Within GGA-PBEsol, MgIn2Te3 (Immm, #71) is found to have an energy of formation of -0.5 eV/atom.
When Rb2O (Fm-3m) is measured, the formation enthalpy is -82.9 kcal/mol (298 K). Within r²SCAN, antifluorite Rb2O is found to have an energy of formation of -1.1 eV/atom.
Within r²SCAN, TiMoP (P-62m, #189) is found to have an energy of formation of -1.0 eV/atom.
Within r²SCAN, K2BiH (Pnma, #62) is found to have an energy of formation of -0.4 eV/atom.
HfH (R-3m, #166) was studied in r²SCAN, where its energy of formation equals -0.4 eV/atom.
Within r²SCAN, Li3NbS4 (P-43m) is found to have an energy of formation of -1.3 eV/atom.
Within r²SCAN, Sr2BeO3 (Cmce, #64) is found to have an energy of formation of -3.0 eV/atom.
Within r²SCAN, Cd4AlPS4 (I-4, #82) is found to have an energy of formation of -0.8 eV/atom.